HSE06-D3(BJ)//r2SCAN+rVV10 gives tricarbonyl(trimethylenemethane)ruthenium adsorbed on a full inhibitor layer of trimethoxy(propyl)silane (bound by Si(nPr)(OMe)3 + H* → SiC5H13O2* + CH4O; 2.8 per nm²) on amorphous SiO2 with 4.1 OH per nm² (1.45 nm² cell) (remark: not checked against measurements; one patch of a glass that a learned potential made; the slab has a lower form) an E_ads of the molecule (negative = bound) of -0.46 eV.

optB88-vdW//r2SCAN+rVV10 gives bis(ethylcyclopentadienyl)ruthenium adsorbed on a full inhibitor layer of pivalic acid (bound by tBuCOOH + NH2* → C5H9O2* + NH3; 3.4 per nm²) on non-crystalline Si3N4 with 4.3 surface NH2 and 4.3 surface NH per square nanometer (1.16 nm² cell) (remark: not checked against measurements; one patch of a glass that a learned potential made; the slab has a lower form) an E_ads of the molecule (negative = bound) of -0.85 eV.

optB88-vdW//r2SCAN+rVV10 gives (1-ethyl-1,4-cyclohexadiene)(ethylbenzene)ruthenium adsorbed on a full inhibitor layer of pyridine (bound by pyridine → pyridine*; 2.5 per nm²) on bare Ru(0001) (1.57 nm² cell) (remark: not checked against measurements) an E_ads of the molecule (negative = bound) of -1.21 eV.

optB88-vdW//r2SCAN+rVV10 predicts that WCl5 adsorbed on a full inhibitor layer of acetic acid (bound by AcOH → C2H3O2* + ½ H2; 7.4 per nm²) on bare (110) face of tungsten (1.48 nm² cell) (remark: not checked against measurements; the adsorbed precursor is ionized, so this holds only at about one per cell) has an E_ads of the molecule (negative = bound) of -1.31 eV.